We ran r2SCAN shifted to the HSE06 gap on CaRuO3 (Cmcm) and found that its calculated onset above band gap is 0.06 eV, its onset of direct absorption at 10 per μm is 1.87 eV, its direct absorption at 589 nm is 15 per μm and its efficiency of an ideal solar cell 0.5 μm thick by direct absorption is 25.2 %.

We ran r2SCAN+rVV10 shifted to the HSE06 gap on Rb4P2Se9 (C2/c) and found that its calculated onset above band gap is 0.13 eV, its onset of direct absorption at 10 per μm is 2.94 eV, its direct absorption at 589 nm is 0.00 per μm and its efficiency of an ideal solar cell 0.5 μm thick by direct absorption is 12.2 %.

We ran r2SCAN+rVV10 shifted to the HSE06 gap on In2AuLiSe4 (I-42m, no. 121) and found that its calculated onset above band gap is 0.05 eV, its onset of direct absorption at 10 per μm is 2.38 eV, its direct absorption at 589 nm is 7.2 per μm and its efficiency of an ideal solar cell 0.5 μm thick by direct absorption is 31.3 %.

We ran r2SCAN shifted to the HSE06 gap on Pd4Ti2HfSb4 (I-42m, no. 121) and found that its calculated onset above band gap is 0.55 eV, its onset of direct absorption at 10 per μm is 1.73 eV, its direct absorption at 589 nm is 50 per μm and its efficiency of an ideal solar cell 0.5 μm thick by direct absorption is 17.9 %.

When C7H2N4O4 (P2_1/c, no. 14) is calculated with r2SCAN+rVV10 shifted to the HSE06 gap, the calculated onset above band gap is 0.06 eV, the onset of direct absorption at 10 per μm is 2.40 eV, the direct absorption at 589 nm is 0.00 per μm and the efficiency of an ideal solar cell 0.5 μm thick by direct absorption is 15.3 %.

We ran r2SCAN+U shifted to the HSE06 gap on TiFeBi2O6 (P1, no. 1) and found that its calculated onset above band gap is 0.28 eV, its onset of direct absorption at 10 per μm is 3.65 eV, its direct absorption at 589 nm is 0.00 per μm and its efficiency of an ideal solar cell 0.5 μm thick by direct absorption is 10.2 %.

When MnBi4S7 (C2/m, no. 12) is calculated with r2SCAN shifted to the HSE06 gap, the calculated onset above band gap is 0.57 eV, the onset of direct absorption at 10 per μm is 2.56 eV, the direct absorption at 589 nm is 0.34 per μm and the efficiency of an ideal solar cell 0.5 μm thick by direct absorption is 14.3 %.

When FeOBr (Pmmn, no. 59) is calculated with r2SCAN+U+rVV10 shifted to the HSE06 gap, the calculated onset above band gap is 0.56 eV, the onset of direct absorption at 10 per μm is 3.05 eV, the direct absorption at 589 nm is 0.00 per μm and the efficiency of an ideal solar cell 0.5 μm thick by direct absorption is 8.3 %.